Simulation summary

Compound	Symmetry	Case	Method	Remark	Result
Al1 Au3	P4/mmm, tetragonal	-	DFT-r2SCAN	-	formation energy -0.17 eV per atom
Au1 Sc1 Si1	F-43m, cubic	-	RPA@r2SCAN	-	formation energy -0.62 eV per atom
Cs2SnHgBr6	R-3	+2.4% biaxial strain in the (0001) plane	DFT-PBEsol	-	average volume per atom 36.3 A^3/atom
CaScCu2Ga2	P-3m1	-	HSE12	-	bulk elastic modulus 66 GPa
V3TiRh2	P4mm	-	DFT (LDA)	-	near-Fermi-level density of states (DOS, window half-width ≈ 0.2 eV) 1.187 states/eV per atom
Al3 B1 N2 P2	P-4m2, tetragonal	+1.6% equibiaxial strain in (001)	DFT-HSE06	-	(001) out-of-plane strain -1.729 %
Cs2 I6 K1 La1	R3, rhombohedral	-	r2SCAN+D3(BJ)	doubtful: it includes the strain energy of another functional's geometry	formation energy -1.99 eV per atom
NbZnCu4	F-43m	-	DFT-HSE06	-	formation energy 0.15 eV per atom
Cs2KCuF6	Fm-3m	-	SCAN	-	magnetic moment per atom 0.20 μ_B/atom
Hg1 Pb3 Se4	P-43m, cubic	-	DFT-PBEsol	doubtful: the cell and its end members may not have kept one structure	ΔH_mix relative to HgSe (F-43m) and PbSe (F-43m) 31.94 meV per atom
Ag1 F5 K2	P4/mmm, tetragonal	-	HSE12s	doubtful: it relaxed to a cell whose proportions differ from the given one's by over 8%	calculated bandgap 2.12 eV
Cd2 Mn1 S3	P6_3mc, hexagonal	-	PBEsol+DMFT	not the ground state	largest persistent d-electron local moment in the paramagnet 4.817 μB; largest instantaneous d-electron local moment 4.835 μB
CaZn2TeO6	R3	-	r2SCAN+D3(BJ)	-	reciprocal of the direction-averaged inverse hole effective mass 3.436 m0
Cd2 Se1 Sn2 Te3	R3m, rhombohedral	cell parameters taken from Sn2Ge2SeTe3	HSE12+SOC	-	calculated bandgap 0.00 eV
Hf2 S1 Se5 Ti1	P3m1, trigonal	-	HSE06+D3(BJ)	-	average volume per atom 22.0 A^3/atom
Mo3 Ta1	P2/m, monoclinic	-	SCAN	-	near-Fermi-level density of states (DOS, window half-width ≈ 0.2 eV) 0.426 states/eV per atom; avg. Fermi velocity vF 7.539 10⁵ m/s